Calculated properties

Crystal; Space group; Case; Theory; Remark; Result
the reaction MoO(PhEt)* → Mo(PhEt)* + O* on Mo(111); -; PhEt: ethylbenzene; harmonic transition-state theory on r2SCAN+rVV10//rev-vdW-DF2; the same calculation in rev-vdW-DF2 missed its lab check on barriers; "log10 of the forward rate constant in s⁻¹ (200 °C) 4.0; log10 of the forward rate constant in s⁻¹ (300 °C) 5.7; log10 of the forward rate constant in s⁻¹ (400 °C) 6.8; log10 of the backward rate constant in s⁻¹ (300 °C, per site at unit coverages) 5.1"
gas-phase reaction IrCp(CO)2 + NH3 → Ir(NH2)(CO)2 + CpH; -; -; transition-state theory on PBE0-D3(BJ); "not checked against measurements; the saddle lies below the separated products; the barrier from the reactants' complex may be much higher"; "log10 of the rate per molecule in s⁻¹ under 100 Pa of the co-reactant (200 °C) -10.2; log10 of the rate per molecule in s⁻¹ under 100 Pa of the co-reactant (300 °C) -8.1; log10 of the rate per molecule in s⁻¹ under 100 Pa of the co-reactant (400 °C) -6.5"
Ti-doped monoclinic ZrO2 (P21/c) with 3.12% of cation sites substituted; -; stress-free, one quasi-random Zr31TiO64 cell; HSE06; -; "mean static permittivity (at fixed strain) 20.0; lowest principal static permittivity (at fixed strain) 16.6; middle principal static permittivity (at fixed strain) 20.6; highest principal static permittivity (at fixed strain) 22.9"
gas-phase reaction Al(CH3CH(CH2)CH3)2Br → Al(CH3CH(CH2)CH3)2 + Br; -; -; a collision-limit estimate on ωB97M-V//PBE0-D3(BJ) with Lindemann falloff; not checked against measurements; log10 of an upper bound on the rate constant in s⁻¹ (300 °C, in 100 Pa of N2) -24.1
CoCp(CO)2 adsorbed on Si(100)-(2×1), with one OH and one H on each dimer, and every OH on the same side of the row; -; coverage 0.85 per nm², intact; ωB97M-V//r2SCAN+rVV10; not checked against measurements; adsorption energy (negative if bound) -0.60 eV
isolated neutral Te–Ir atom pair; -; lowest electronic state found, relative to the separate atoms; scalar-relativistic LDA; "not checked against measurements; lacks spin-orbit coupling, which matters here"; "interaction energy (2 Å apart) -3.070 eV; interaction energy (2.2 Å apart) -4.789 eV"
the gas-phase dissociative electron attachment e⁻ + Ni(NH3) → Ni⁻ + NH3; -; -; r2SCAN-D4//ωB97X-D3(BJ); "not checked against measurements; a ground state's spin is unsure"; thermochemical threshold energy at 0 K -0.29 eV
gallium arsenide; F-43m; ordered alloy formed by replacing 1 out of every 4 Ga atoms with Al, neutral Ga3AlAs4 cell of symmetry P-43m, in tension along [111], other stresses relaxed; r2SCAN; -; "strain energy (at 1% tensile strain) 1.0 meV/atom; strain energy (at 2.5% tensile strain) 6.1 meV/atom; strain energy (at 5% tensile strain) 23.5 meV/atom; strain energy (at 7.5% tensile strain) 51.1 meV/atom; strain energy (at 10% tensile strain) 86.9 meV/atom; strain energy (at 12.5% tensile strain) 128.9 meV/atom"
Ga-Ta co-doped m-HfO2 (P21/c), 12.5 cat% Ga and 12.5 cat% Ta; -; stress-free, one quasi-random Hf24Ga4Ta4O64 cell; r2SCAN+rVV10; -; "mean static permittivity (at fixed strain) 18.9; lowest principal static permittivity (at fixed strain) 15.8; middle principal static permittivity (at fixed strain) 19.6; highest principal static permittivity (at fixed strain) 21.3"
reaction Rh(cod)* + O* → Rh(cyclo[CCH2CH2CHCHCH2CH2CH])* + OH* on Rh(211); -; cod: 1,5-cyclooctadiene; harmonic transition-state theory on r2SCAN+rVV10//rev-vdW-DF2; "the same calculation in rev-vdW-DF2 missed its lab check on barriers; the slab's lower magnetic state isn't used"; "log10 of the forward rate constant in s⁻¹ (200 °C, per site at unit coverages) 0.4; log10 of the forward rate constant in s⁻¹ (300 °C, per site at unit coverages) 2.5; log10 of the forward rate constant in s⁻¹ (400 °C, per site at unit coverages) 4.0; log10 of the backward rate constant in s⁻¹ (300 °C, per site at unit coverages) -0.9"
dissociative electron attachment to gas-phase InBr2I yielding Br⁻ and InBrI; -; -; B2GP-PLYP-D3(BJ)//ωB97X-D3(BJ); not checked against measurements; thermochemical threshold energy at 0 K -0.14 eV
amorphous In-Ga-Zn oxide (In:Ga:Zn = 1:4:1); -; "In atom (neighbours O at 2.08, 2.11, 2.14, 2.15 and 2.23 Å; nearest metal Ga at 3.08 Å; 2.6 Å from the defect) at an O vacancy (charge +1; the missing O was bonded to 3 In and 1 Ga; nearest metals Ga at 1.9 Å, In at 2.3 Å, In at 2.6 Å, In at 2.6 Å and Ga at 3.2 Å)"; HSE06 on r2SCAN geometries; "a learned potential made the glass; this form is never the stable one in HSE06"; "net s spin on the atom (in its PAW sphere) 0.007 electrons; net p spin on the atom (in its PAW sphere) 0.000 electrons; net d spin on the atom (in its PAW sphere) 0.000 electrons"
gas-phase dissociation TiCl3(NHtBu)⁺ → TiCl3 + NHtBu⁺ (rearranged); -; -; ωB97M-V//ωB97X-D3(BJ); "not checked against measurements; the ion is at best metastable"; dissociation energy at 0 K -0.86 eV
amorphous indium zinc oxide (1:5 In:Zn) with one O replaced by N; -; at an O site originally bonded to Zn at 1.96 Å, Zn at 1.98 Å, Zn at 2.00 Å, In at 2.23 Å; HSE06; "a learned potential made the glass; not checked against measurements, and a related check on crystals missed; a single hole may be bound too weakly; one site in one model"; "transition level below conduction band (+1/0) 0.93 eV; transition level below conduction band (0/-1) 0.57 eV; transition level above valence band (+1/0) 1.03 eV; transition level above valence band (0/-1) 1.38 eV"
reaction Al(CH3)* → Al* + CH3* on Al-terminated θ-CuAl2(001); -; -; optB88-vdW//rev-vdW-DF2; this method puts whole depositions too far uphill; reaction energy (each species adsorbed separately) -0.23 eV
4H-SiC; P63mc; O on C's site next to O on C's site, in its lowest form at each charge; r2SCAN; not checked against measurements; "transition level above valence band (+2/0) 1.93 eV; pressure coefficient of the transition level's height above the valence band (+2/0) 6 meV/GPa; pressure coefficient of the transition level's depth below the conduction band (+2/0) -3 meV/GPa"
InGaZnO4; P2/m; Ga on Zn's site next to Zn on Ga's site, Ga and Zn ordered in rows, charge +1, spin 1/2, about C1 symmetry, nucleus: Ga with 4 O at 1.86 to 1.90 Å, part of the defect, 4.17 Å from the atom with the most spin; PBEsol on HSE06 geometries; the isotropic part lacks core polarization; "isotropic ⁶⁹Ga hyperfine coupling a -2.65 MHz; axial ⁶⁹Ga hyperfine coupling b (A∥ = a + 2b) 0.14 MHz"
isolated neutral Al–Ar atom pair; -; lowest electronic state found, relative to the separate atoms; scalar-relativistic MP2; not checked against measurements; "interaction energy (0.125 Å apart) 11709.7 eV; interaction energy (0.15 Å apart) 8560.4 eV; interaction energy (0.2 Å apart) 4957.5 eV; interaction energy (0.25 Å apart) 3116.7 eV; interaction energy (0.35 Å apart) 1520.3 eV; interaction energy (0.4 Å apart) 1134.5 eV"
a Si vacancy near the interface of pseudomorphic Si0.75Ge0.25 on Si(001); -; 2.1 Å into the Si0.75Ge0.25 from interface 1, at a site bonded to 4 Si; HSE06; "one site in one model; this method missed its lab check"; isotropic Si-29 hyperfine coupling of the atom with the most spin (charge state -1) -356.2 MHz
ditungsten nitride; I41/amd; randomly distributed substitutional O on N sites, 12.0 per 100 lattice sites, or 36% of the N sites, atoms at rest, averaged over directions; r2SCAN + Kubo-Greenwood on PBEsol geometries; not checked against measurements; "residual resistivity 42.3 μΩ cm; residual resistivity per defect concentration 3.5 μΩ cm per % of sites"
clean RuAl(110) with adsorbed CO; -; coverage 1.00 per nm², intact; r2SCAN+rVV10; -; "deformation energy of the surface 0.08 eV; deformation energy of the adsorbate 0.04 eV; interaction energy of the deformed adsorbate and surface -2.53 eV; nonlocal dispersion term of the adsorption energy -0.13 eV; zero-point energy change on adsorption 0.07 eV; highest harmonic wavenumber of the adsorbate 2004 cm-1"
surface reaction SiI3CH2CHCH2_ads → SiI2CH2CHCH2_ads + I_ads on NiSi(111), Ni/Si termination; -; -; harmonic transition-state theory on r2SCAN+rVV10//rev-vdW-DF2; the same calculation in rev-vdW-DF2 missed its lab check on barriers; "log10 of the forward rate constant in s⁻¹ (200 °C) 9.0; log10 of the forward rate constant in s⁻¹ (300 °C) 9.6; log10 of the forward rate constant in s⁻¹ (400 °C) 10.1; log10 of the backward rate constant in s⁻¹ (300 °C, per site at unit coverages) -7.9; log10 of the reaction probability per collision from the gas (300 °C) 0.0"
Al in place of one Ru atom 4.6 Å below the Ru(10-10) surface; -; -; r2SCAN+rVV10 on rescaled rev-vdW-DF2 geometries; the same calculation in rev-vdW-DF2 missed its lab check on pure metals; substitution energy (Al taken from solid Al, Ru returned to solid Ru) -0.66 eV
gaseous SiCl3(SH); -; name: trichloro(sulfanyl)silane; binary-encounter-Bethe (BEB) theory on Hartree-Fock orbitals with an ωB97M-V threshold; not checked against measurements; "total electron-impact ionization cross section at 100 eV 14.3 Å²; total electron-impact ionization cross section at 200 eV 11.0 Å²; total electron-impact ionization cross section at 500 eV 6.26 Å²; total electron-impact ionization cross section at 1000 eV 3.75 Å²"